Simulation summary

TM run on antifluorite Rb2O(110) [Fm-3m], d_slab = 4.7 Å finished: valence band maximum below the vacuum level = 2.02 eV
TM run on NaYTl2Cl6(11-20) [R-3], d_slab = 11.3 Å finished: valence band maximum below the vacuum level = 6.85 eV
BLYP run on ordered PbSe0.5Te0.5(100) [I41/amd], d_slab = 9.4 Å finished: valence band maximum below the vacuum level = 4.14 eV
r2SCAN+D3(BJ) run on AgAlS2(11-20) [R-3m], d_slab = 12.3 Å finished: valence band maximum below the vacuum level = 6.06 eV
vdW-DF-C09 run on ordered LaP0.5As0.5(11-20) [R-3m], d_slab = 4.3 Å finished: valence band maximum below the vacuum level = 3.48 eV
mBEEF run on Hg2STe [I-42d], (110) surface, 8.8 Å film finished: valence band maximum below the vacuum level = 5.58 eV
TM run on Sn2BiSbTe5(010) [Cm], d_slab = 9.3 Å finished: valence band maximum below the vacuum level = 4.47 eV
r2SCAN+rVV10 run on Ca2Nb2O7(110) [C2/m], d_slab = 10.9 Å finished: valence band maximum below the vacuum level = 6.94 eV
HSE06+D3(BJ) run on LuScS2Br2 [Pmm2], two-dimensional (2D) nanosheet, number of layers: 2 (remark: doubtful) finished: valence band maximum below the vacuum level = 7.45 eV
rVV10 run on Ca2MnBr6 [C2/m], two-dimensional (2D) nanosheet, number of layers: 2 finished: valence band maximum below the vacuum level = 6.36 eV
r2SCAN+D3(BJ)-ATM run on In6P5As(100) [C2], d_slab = 12.5 Å finished: valence band maximum below the vacuum level = 5.34 eV
hybrid DFT (HSE06) run on Na2US3(010) [C2/m], d_slab = 5.9 Å finished: valence band maximum below the vacuum level = 5.17 eV
HISS run on In3SbTe2(10-10) [P-3m1], d_slab = 7.5 Å (remark: doubtful: this k-mesh is coarse for a metal) finished: valence band maximum below the vacuum level = 4.58 eV
HISS run on Ag2GaBS4(100) [I-4], d_slab = 8.2 Å finished: valence band maximum below the vacuum level = 6.78 eV
TM run on Sc6TeO12(11-20) [R-3], d_slab = 9.2 Å finished: valence band maximum below the vacuum level = 5.24 eV
hybrid DFT (HSE06) run on Ga3NPSb(010) [Cm], d_slab = 5.6 Å finished: valence band maximum below the vacuum level = 5.54 eV
DFT (LDA) run on MoSeTe [P63mc], two-dimensional (2D) nanosheet, 1-layer-thick film (remark: doubtful) finished: valence band maximum below the vacuum level = 5.04 eV
DFT (r2SCAN) run on Ti2Fe3Sb2 [R3m], (11-20) surface, 8.3 Å film finished: valence band maximum below the vacuum level = 4.10 eV
DFT-PBEsol run on Tl2HgBr4(001) [C2/m], d_slab = 7.4 Å finished: valence band maximum below the vacuum level = 5.66 eV
DFT (r2SCAN) run on In3AsS3(010) [Cm], d_slab = 10.1 Å finished: valence band maximum below the vacuum level = 5.86 eV
HISS run on K2AgVSe4 [Fddd], (100) surface, 5.9 Å film finished: valence band maximum below the vacuum level = 4.42 eV
optPBE-vdW run on TlI3(001) [Pnma], d_slab = 14.4 Å finished: valence band maximum below the vacuum level = 6.33 eV
DFT (r2SCAN) run on Sr5Se4Te [I4/m], (001) surface, 6.3 Å film finished: valence band maximum below the vacuum level = 4.81 eV
DFT-PBEsol run on ordered Cd0.2Hg0.8Te(100) [Imm2], d_slab = 6.9 Å (remark: doubtful: the cells may differ in a second way, such as a distortion that only some of them made, so their differences needn't come from the stated change) finished: valence band maximum below the vacuum level = 4.94 eV